Computed values

amorphous phase of GeS2, one CO molecule, bottleneck of one cell, d(center–nearest atom) = 2.85 Å in the unperturbed host, guest–host d_min = 3.21 Å for C···S | r2SCAN+rVV10 (remark: not checked against measurements; a learned potential made the glass; the barrier is only a lower bound for its path) | bottleneck energy of the easiest permeation path through the glass, relative to the permeant in vacuum: 0.71 eV | percolation barrier for diffusion through the glass, measured from the deepest site: 1.00 eV | zero-point energy correction to the permeation barrier: 0.03 eV
O vacancy with added SH near the interface of amorphous HfO2 on amorphous In2O3, 0.6 Å from interface 1 on the amorphous In2O3 side | HSE06 (remark: one site in one model; the passivant doesn't stay bonded at the defect; its depth differs with its charge) | total spin moment in charge state +5: 0.00 μ_B
hafnon (hafnium silicate), Ti-vacancy pair (Ti(Hf)–V(Si)), charge -1, spin 1/2, about C2v symmetry, nucleus: O with 1 O at 1.31 Å and 2 Hf at 2.14 to 2.81 Å, with the most spin, mean of 2 alike | HSE06 (remark: the sign means little, as η is near 1) | ¹⁷O quadrupole coupling constant: -13.9 MHz | electric field gradient asymmetry parameter: 0.90
dinickel silicide (space group Pnma, No. 62), Re dissolved, Δμi ≤ 0 and vacancy E_f ≥ 0 as the only bounds on the rich limits, no limits from other compounds | RPBE on r2SCAN geometries (remark: not checked against measurements; this route is in doubt) | equilibrium activation energy for diffusion by the interstitial mechanism, relative to its most stable site (Ni-rich limit): 4.48 eV | equilibrium activation energy for diffusion by the interstitial mechanism, relative to its most stable site (Si-rich limit): 5.25 eV
zinc-blende GaAs (space group F-43m), Li on Ga's site, charge -2, Td symmetry | r²SCAN | average distance between the defect Li and its 4 neighbouring As atoms in a supercell of 64 lattice sites sampled at a single k-point: 2.413 Å | total magnetic moment (spin contribution): 0 μ_B
wurtzite zinc oxide (space group P6_3mc, No. 186), Pb at the Zn position, ground-state configuration in each charge state | DD-r2SCAN (remark: not checked against measurements) | algebraically smallest eigenvalue of Pij, the elastic dipole tensor, in the +2 charge state with EF at the valence-band edge (positive if the crystal expands): 11.5 eV | middle of the three eigenvalues of the elastic dipole P, charge state q = +2, Fermi level pinned at the VBM, P > 0 for expansion: 16.0 eV | most positive principal value of the elastic dipole tensor for charge state +2, Fermi level pinned at the VBM (positive for an expansive defect): 16.0 eV
(101) surface of α-cristobalite SiO2 with 4.9 Q³ silanols/nm², band of the rock of CH3 bonded to Si (the 3rd highest in wavenumber of 3 such; one mode per cell) at the reacting site before the step O-SiMe3* + GaMe3 → O-GaMe2* + SiMe4 (earlier: SiMe3(NMe2) binds at O-H and loses NMe2 as HNMe2), supercell cross-section 1.6 nm² | GGA-PBEsol (remark: not checked against measurements; less sure, as it couples to atoms that were held; rough, from few k-points) | infrared intensity per cell, sum of the two in-plane polarizations: 1.4 km/mol
MeOH adsorbed on Ge(110), with one H on each top Ge atom, coverage 0.74 per nm², intact | r2SCAN+rVV10 (remark: not checked against measurements) | adsorption energy (negative if bound): -0.23 eV
TiN(100) after 2.8 per nm² N-to-3 Cl replacements on the bare surface, recoil ejection of TiCl2 from the surface, single trajectory, E_recoil = 11.29 eV, TiCl2 with its bridging ligands kicked collectively along the outward normal, 3 Ti–N + 5 Cl–Ti bonds to the surface, Ti depth 2.69 Å below the top atom, cell area 0.71 nm², 0 K | r2SCAN molecular dynamics | Δz of TiCl2 at 133.52 fs: 3.54 Å | Δz of TiCl2 at 161.01 fs: 4.04 Å | Δz of TiCl2 at 191.89 fs: 4.53 Å | Δz of TiCl2 at 227.66 fs: 5.03 Å | Δz of TiCl2 at 269.77 fs: 5.53 Å | Δz of TiCl2 at 320.02 fs: 6.02 Å
alpha-Al2O3 (space group R-3c), Ni on Al's site, charge 0, spin 1/2, about C1 symmetry, nucleus: O with 1 Ni at 1.87 Å and 3 Al at 1.87 to 2.00 Å, 1.87 Å from the atom with the most spin | r2SCAN on HSE06 geometries (remark: in a test radical the isotropic part was over 25% off the all-electron value) | ¹⁷O A_iso: 2.65 MHz | electron–nuclear dipolar coupling constant T for ¹⁷O (A∥ = A_iso + 2T): 5.41 MHz
zinc-blende aluminum phosphide, Li interstitial defect | DD-RSH-CAM + a hydrogenic model with r2SCAN's band mass (remark: a lower state may be missing; this method missed its lab check) | (1+/0) CTL above the VBM: 2.44 eV | donor ionization energy (1+/0): 0.05 eV
amorphous oxide of In and Zn in the atomic ratio 1:1, Zn atom (bonded to 4 O; 3.83 Å from the defect) at interstitial H (charge -1; as a hydroxyl; nearest metals Zn at 2.6 Å, Zn at 2.6 Å, In at 2.7 Å, In at 2.7 Å and Zn at 3.0 Å) | HSE06 on r2SCAN geometries (remark: such values missed their lab check; a learned potential made the glass; it may ionize in a larger cell; metals trap two of the electrons, and in HSE06 such forms are almost never as stable as charge +1; includes a lasting rearrangement of the glass) | C_Q(⁶⁷Zn): -18.1 MHz
nickel monosilicide (space group Pnma, No. 62), Rh randomly substituted for Ni, 3.1 defects per 100 lattice sites, i.e. 6% of the Ni sublattice | GGA-PBEsol | typical nearest-neighbour Rh–Rh separation: 4.14 Å | typical separation of Rh from its nearest Ni neighbour: 2.69 Å | typical separation of Rh from its nearest Si neighbour: 2.32 Å | typical nearest-neighbour Ni–Ni separation: 2.66 Å | typical separation of Ni from its nearest Si neighbour: 2.27 Å | typical nearest-neighbour Si–Si separation: 2.64 Å
clean Si(100)-p(2×2) surface with asymmetric dimers, C atom (bonded to N and 3 C; C-N 1.48 Å, C-C 1.52 to 1.53 Å) of intact adsorbed SiH2(NHtBu)2, at a coverage of 0.42/nm² | HSE06 ΔSCF on r2SCAN+rVV10 geometries (remark: not checked against measurements; at best metastable, as a reacted form is lower) | core-level C 1s binding-energy shift (relative to C bonded to N and 3 C in gaseous SiH2(NHtBu)2): -0.08 eV
rutile titanium dioxide (space group P4_2/mnm, No. 136), Ta at the Ti position, charge 0, spin 1/2, about C2v symmetry, nucleus: Ti with 6 O at 2.00 to 2.03 Å, with the most spin | PBEsol on HSE06 geometries (remark: hardly checked against measurements for such a metal; the defect's images may have set the spin's place; the orbital term is left out, and may be large) | A_dip(⁴⁷Ti) (A∥ = A_iso + 2A_dip): 6.23 MHz
β-Ga2O3 (space group C2/m), Be on Ga's site next to Li on Ga's site, charge 0, spin 1/2, on the Ga site with 4 O at a mean 1.84 Å and the Ga site with 4 O at a mean 1.84 Å, about C1 symmetry, nucleus: Ga with 4 O at 1.82 to 1.86 Å, 3.14 Å from the atom with the most spin | HSE06 (remark: the isotropic part lacks core polarization) | ⁶⁹Ga A-tensor eigenvalue of least magnitude: -39.6 MHz | ⁶⁹Ga principal hyperfine coupling constant (second largest in magnitude): -41.4 MHz | gallium-69 hyperfine parameter along the principal axis of strongest coupling: -41.9 MHz
SiH3SiHSiH3 on the Si-terminated (112) surface of tetragonal MoSi2 bearing 1.8 C6H6 species per nm², cell cross-section 1.65 nm^2 | rev-vdW-DF2 | sum of net atomic Bader charges over the adsorbate: -0.13 e | ΔΦ_ads: 0.19 eV | wavenumber of the stiffest harmonic adsorbate mode: 2145 cm⁻¹
amorphous oxide with a metal composition of In:Ga:Zn = 2:3:1, In atom (bonded to 6 O at 2.10 to 2.30 Å), quenched structure 5, no defects | HSE06 on r2SCAN geometries (remark: such values missed their lab check, which had only other elements; a learned potential made the glass) | ¹¹⁵In NMR quadrupolar coupling parameter C_Q: 237 MHz
a C vacancy with added H near the interface of nitrided SiO2 on the polar faces of 4H-SiC, 3.8 Å into the 4H-SiC from interface 1, the Si face, (0001), of 4H-SiC against nitrided SiO2 | TASK (remark: one site in one model; the same calculation in HSE06 missed its lab check) | defect level (+3/+1) above EV of 4H-SiC: 0.36 eV | defect level (+1/0) above EV of 4H-SiC: 1.68 eV
amorphous InGaZnO4 with a low mass density of 5.24 g cm⁻³, O atom (bonded to 1 In and 2 Ga; 3.73 Å from the defect) at an O vacancy with one H 3.7 Å away (charge -1; as H on metal; the missing O was bonded to 1 In and 2 Zn; the metals nearest to the vacant site are In at 1.7 Å, Zn at 1.8 Å, Zn at 1.9 Å, Zn at 2.5 Å and Zn at 3.2 Å) | LAK on r2SCAN geometries (remark: such values missed their lab check; a learned potential made the glass; metals trap two of the electrons, and in HSE06 such forms are almost never as stable as charge +1) | electric quadrupole coupling constant C_Q of the O-17 nucleus: -4.88 MHz
transition state for C diffusion into the ferromagnetic Ni(111) surface, C areal density 2.1 nm⁻², path endpoints: lowest-energy sites on the surface and up to 2.15 Å below it | rev-vdW-DF2 | Δz of C from the topmost clean-surface atoms (positive outward): 0.06 Å | nearest C–Ni separation: 1.70 Å | net Bader charge of C: -0.55 e | change in slab magnetic moment Δμ: -2.6 μ_B
pristine GaP(110) surface, etch step *GaBr + HBr(g) → *GaBr-Br + H (on 1 P), where Br is shared with Ga (HBr splitting its H-Br bond; once the site has reacted with 1 HBr), 1.25 nm^2 surface supercell | rev-vdW-DF2//r2SCAN+rVV10 (remark: not checked against measurements; a barrierless path may exist; a higher saddle may lie on the way; the saddle covers only a later part of the step) | forward activation energy, relative to the initial state (IS): 0.87 eV | ETS relative to the separated reactants: -0.72 eV
gas-phase reaction CrCp2 + NH3 → CrCp(NH2) + CpH | CCSD(T)//PBE0-D3(BJ) (remark: not checked against measurements; a ground state's spin is unsure; the program warned about an electronic state; the products need a change of spin; the barrier from the reactants' complex may be much higher) | single-step enthalpy of the transition state relative to separated reactants at 298 K: 176.8 kJ mol⁻¹
an O vacancy in amorphous SnO2 | HSE06 (relaxed in HSE06) (remark: a learned potential made the glass; probably too shallow; leaves out levels buried in the valence band; some of its traps are shallow in r2SCAN, and may ionise in a larger cell) | σ of the occupied KS defect level over sites, charge 0: 0.32 eV
hydroxylated (001) surface of monoclinic HfO2 with 7.6 bridging OH groups per nm², surface O atom (bonded to 2 Hf; accepting an H bond from O; 0.7 Å below the adsorbate-free surface's top heavy atom) beside reacted HBr (split into Br (on Hf) and H (on O)), at a coverage of 0.95/nm² | PBEsol ΔSCF on r2SCAN+rVV10 geometries (remark: its lab check passed, but had no case like this; other products may be lower) | O 1s binding energy (referenced to the vacuum level of the adsorbate-free surface, calibrated to one measured line): 534.85 eV | O 1s chemical shift referenced to the substrate's own O 1s line: -0.55 eV
HZO (space group Pc, No. 7), Co at the Hf position, polar orthorhombic phase, Hf and Zr in alternate (001) planes, charge -3, spin 1, about C1 symmetry, nucleus: O with 2 Zr at 2.09 to 2.14 Å and 1 Hf at 2.16 Å, 2.42 Å from the atom with the most spin | r2SCAN on HSE06 geometries | ¹⁷O quadrupole coupling constant: -1.04 MHz | net unpaired spin inside the atomic Voronoi polyhedron: 0.013 electrons
AlN(0001), with three F for every four top Al atoms, recoil ejection of AlF2 from the surface, kick along the outward normal to the group AlF2 as a whole with ligands that it shared with its neighbours, which has 3 Al-N and 2 F-Al bonds to the surface and whose Al lies 1.69 Å below the highest atom, 1.00 nm² cell at 0 K, one trajectory after a recoil of 18.94 eV | r2SCAN molecular dynamics | normal component of the AlF2 kinetic energy after 78.32 fs: 2.05 eV | normal component of the AlF2 kinetic energy after 100.63 fs: 1.49 eV
amorphous In3GaZn2O8 with an amorphous Al2O3 overlayer, O atom (bonded to 3 Al at 1.83 to 2.13 Å and 1 In at 2.36 Å; 2.3 Å from the defect's centre; 2.0 Å into the amorphous Al2O3 from the interface) at an O vacancy (charge 0; 1.2 Å into the amorphous Al2O3 from the interface) in a stack | PBEsol ΔSCF on HSE06 geometries (remark: atoms' shifts narrowly missed their lab check; one small model of the interface) | O 1s CLS vs. mean BE inside defect-free a-Al2O3: 0.24 eV | O 1s binding energy shift due to initial-state effects, relative to the line averaged over the interior of the amorphous Al2O3 before the defect is introduced: 1.07 eV | ΔBE(O 1s), final-state component, w.r.t. avg. BE inside defect-free a-Al2O3: -0.83 eV
clean Mo(110) single-crystal surface, ordered monolayer of C6H6O (R-OH → RO* + ½ H2, R = phenyl), 3.58 × 10¹⁴ molecules/cm², 1 per cell | rev-vdW-DF2 (remark: not checked against measurements; a ring has leant over, and binds through its carbons) | reaction energy per molecule relative to the uncoated surface and gas-phase molecules (negative = favorable): -1.98 eV | grafting energy per unit area from the vapour onto the ungrafted surface (negative = favourable): -7.1 eV/nm²
Au(111)/Al0.67Sc0.33N(0001)/Pt(111) capacitor, listed top to bottom, with wurtzite Al0.67Sc0.33N, short-circuited, 8 cation planes thick, ordered alloy with zigzag chains of the rarer cation, fcc Pt and fcc Au strained to fit the film, abrupt single-domain model, polarized away from the top interface | r2SCAN+rVV10 (remark: the same calculation in HSE06 missed its lab check) | electron injection barrier at the electrode from which the polarization points away: 2.31 eV | electron SBH at the interface on the head side of the polarization vector: 2.11 eV | hole SBH at the interface on the tail side of the polarization vector: 0.94 eV | φBp at the interface where P points from the film into the electrode: 1.13 eV
amorphous oxide of In and Zn in the atomic ratio 1:2, O atom (bonded to 4 Zn; 3.57 Å from the defect) at interstitial H (charge -1; as a hydroxyl; nearest metals Zn at 2.7 Å, In at 2.7 Å, Zn at 2.8 Å, Zn at 3.1 Å and Zn at 3.1 Å) | LAK on r2SCAN geometries (remark: such values missed their lab check; a learned potential made the glass; it may ionize in a larger cell; metals trap two of the electrons, and in HSE06 such forms are almost never as stable as charge +1; includes a lasting rearrangement of the glass; the sign means little, as η is near 1) | electric quadrupole coupling constant C_Q of the O-17 nucleus: -2.53 MHz
reaction Co(acac)3* → Co(acac)2* + acac* on Si-terminated CoSi2(111) precovered with 2.0 acac per nm², 1.49 nm² cell, acac: acetylacetonate | rev-vdW-DF2 (remark: the surface itself rearranges; a lower path may have been missed; DFT didn't follow the whole path) | cobalt-oxygen distance in the activated complex (bond being broken): 1.93 Å | magnitude of the imaginary frequency at the transition state in the rigid-slab approximation: 111 cm⁻¹ | net Bader charge on the adsorbate in the activated complex: -0.41 e | ZPE correction to Ea,fwd: -0.02 eV